Computed values

At the r2SCAN level, Sc2GeAs (space group Cmcm) shows a C44 of 36.5 GPa, a C55 of 94.4 GPa and a C66 of 52.2 GPa.
At the r2SCAN level, TiCoIrGa (space group F-43m) shows a C11 of 284 GPa, a C12 of 175 GPa and a C44 of 123 GPa.
According to r2SCAN, ScRhCuAu (space group Pmmm) has a C11 of 232 GPa, a C12 of 128 GPa, a C13 of 123 GPa, a C22 of 232 GPa, a C23 of 123 GPa and a C33 of 234 GPa.
According to r2SCAN, Hf3Ti2Ge3 (space group P63/mcm) has an absorption cross section per particle volume (C_abs/V) for a small sphere immersed in water, 400 to 700 nm of 13 μm²/μm³ and an absorption cross section per particle volume (C_abs/V) for a small sphere immersed in water, 700 to 1350 nm of 5.0 μm²/μm³.
According to r2SCAN, Ca3OsO6 (space group P21/c) has an electron effective mass at 20° from [101] of 4.9 m0, an electron m* (∥ b) of 5.4 m0 and an electron effective mass at 16° from [10−1] of 12 m0.
At the r2SCAN+rVV10 level, Ba8AuO2 (space group C2/m) shows a first-neighbor distance r(Ba–O) of 2.44 angstrom and a first-neighbor distance r(Ba–Au) of 3.23 angstrom.
At the r2SCAN level, La3Ni4P4O2 (space group I4/mmm) shows a C11 of 223 GPa, a C12 of 52.6 GPa, a C13 of 81.5 GPa, a C33 of 109 GPa, a C44 of 55.6 GPa and a C66 of 53.5 GPa.
At the r2SCAN level, La2Pt3CuSi4 (space group P-4m2) shows a DOS at the Fermi level (SOC included) of 0.41 per eV per atom and a cohesive energy including spin-orbit coupling of 5.62 eV per atom.
At the r2SCAN+rVV10 level, VCl5 (space group P-1) shows an energy offset between the first and second valence bands of 0.00 eV.
According to r2SCAN, the 237Np Mössbauer spectrum of TlBa2NpO6 (space group C2/m) has a Np isomer shift relative to NpAl2 of -82 mm/s.
According to HSE06, KScSe4 (space group P4/nbm) has a calculated minimum direct band gap of 1.67 eV and a calculated E_g (with SOC) of 0.90 eV.
At the r2SCAN level, NpZn3P3 (space group P63/mmc) shows a solar absorptance α_s (opaque) of 64 %, a fraction of daylight transmitted by a 10-nm-thick film of 46 %, a hyperbolic bandwidth of 0.00 eV and a mean imaginary dielectric constant ε₂ due to interband transitions at wavelengths of 800 to 2500 nm of 7.6.
According to r2SCAN+U, MgNi4CoO8 (space group P-1) has a mean Bader charge on magnesium atoms of 1.76 e, a mean Bader charge on nickel atoms of 1.38 e, a mean Bader charge on cobalt atoms of 1.64 e and a mean Bader charge on oxygen atoms of -1.11 e.
According to r2SCAN+rVV10, Rb2SmYTe4 (space group P2/m) has a b-axis hole mass m_h,b of 0.38 m0, an a-axis hole mass m_h,a of 0.39 m0 and a hole effective mass perpendicular to the ab plane of 2.5 m0.
At the r2SCAN+U level, Rb2Cr3MoF12 (space group C2/m) shows a n(Rb 4p) per atom summed over filled states of 6.0, a Rb 4p-band center vs. E_F (occupied states) of -12.66 eV, a n(Cr 3d) per atom summed over filled states of 4.1, a Cr 3d-band center vs. E_F (occupied states) of -3.70 eV, a n(Mo 4d) per atom summed over filled states of 3.8 and a Mo 4d-band center vs. E_F (occupied states) of -5.13 eV.
According to r2SCAN, ScGa5Al (space group P4/mmm) has an absorption cross section per particle volume (C_abs/V) for a small sphere immersed in water, 400 to 700 nm of 12 μm²/μm³ and an absorption cross section per particle volume (C_abs/V) for a small sphere immersed in water, 700 to 1350 nm of 2.2 μm²/μm³.
According to r2SCAN, Sr5Ga2Sn5 (space group C2/m) has a Fermi-level density of states of 0.42 per eV per atom.
According to r2SCAN, Sr2Cu(SeO3)3 (space group P-1) has a C45 of -5.3 GPa, a C46 of -0.8 GPa and a C56 of -4.1 GPa.
At the r2SCAN level, LaPdSi2 (space group Cmcm) shows a reflectivity (450 nm) of 45 %, a reflectivity (550 nm) of 49 %, a reflectivity (633 nm) of 53 % and a reflectivity (650 nm) of 53 %.
According to r2SCAN, In2HfF11 (space group Ibam) has an average atomic basin volume of indium from Bader analysis of 10.8 Å³, an average atomic basin volume of hafnium from Bader analysis of 9.3 Å³ and an average atomic basin volume of fluorine from Bader analysis of 13.9 Å³.
At the r2SCAN level, Ca2ScSbO6 (space group C2/m) shows an E_f of -2.94 eV per atom.
According to r2SCAN, NiGaIO6 (space group P-31c) has a modulus of the gallium nuclear quadrupole coupling e²Qq/h of 11.5 MHz, a highest nuclear quadrupole resonance frequency of gallium of 5.76 MHz, an electric field gradient (EFG) V_zz at iodine nuclei of 2.07 ×10²¹ V/m², an asymmetry parameter of the electric field gradient at I of 0.00, a modulus of the iodine nuclear quadrupole coupling e²Qq/h of 34.5 MHz and a highest nuclear quadrupole resonance frequency of iodine of 10.3 MHz.
According to r2SCAN, Zr2Pd5Pt5 (space group C2/m) has an average atomic basin volume of zirconium from Bader analysis of 11.7 Å³, an average atomic basin volume of palladium from Bader analysis of 15.4 Å³ and an average atomic basin volume of platinum from Bader analysis of 18.0 Å³.
According to r2SCAN shifted to the HSE06 gap, LiCdInF6 (space group P42nm) has a n_∞ of 1.48, a clamped-ion dielectric permittivity ε(∞) of 2.20, a RI at 589 nm of 1.49, a long-wavelength birefringence of 0.026, a birefringence value (Δn) at λ = 589 nm of 0.026 and an Abbe number V_d of 75.
At the r2SCAN level, CuMgO2 (space group P21/m) shows a m*_h (∥ [101]) of 3.3 m0 and a b-axis hole mass m_h,b of 4.8 m0.
At the r2SCAN level, Y5Si4 (space group P21/c) shows an elastic shear modulus of 44.2 GPa, a Young's modulus of 111 GPa, a transverse contraction ratio of 0.26, a crystallographic density D_x of 4.39 g/cm^3, a bulk modulus (K) of 73.7 GPa and a universal elastic anisotropy (A_U) of 0.60. When Y5Si4 (phase not stated) is measured, the density is 4.51 g/cm³ (X-ray).
At the r2SCAN+rVV10 level, KSeH (space group P21/m) shows a hole effective mass m_h* at 17° to the [10−1] axis of 1.2 m0 and a hole mass m_h (⊥ to that direction) of 1.7 m0.
At the r2SCAN level, Si2N3H (space group Cmc21) shows a mean Bader charge on silicon atoms of 3.21 e, a mean Bader charge on nitrogen atoms of -2.28 e and a mean Bader charge on hydrogen atoms of 0.42 e.
At the r2SCAN level, Cs7Au4F (space group C2/m) shows a n(Cs 5p) per atom summed over filled states of 6.0, a Cs 5p-band center vs. E_F (occupied states) of -10.76 eV, a n(Au 5d) per atom summed over filled states of 9.9, an Au 5d-band center vs. E_F (occupied states) of -4.25 eV, a n(F 2p) per atom summed over filled states of 5.9 and a F 2p-band center vs. E_F (occupied states) of -5.01 eV.
At the r2SCAN level, Zr13Ti2 (space group P-1) shows a mean Bader charge on zirconium atoms of 0.04 e and a mean Bader charge on titanium atoms of -0.26 e.
At the r2SCAN+U level, AgPu4O12 (space group P-1) shows an energy above hull (E_hull) of 125 meV atom⁻¹ and a crystallographic density D_x of 7.62 g/cm^3.
According to HSE06, Rb2SrPuO6 (space group Fm-3m) has a calculated minimum direct band gap of 2.53 eV, a calculated E_g (with SOC) of 2.13 eV and a calculated lowest direct bandgap including spin-orbit interaction of 2.14 eV.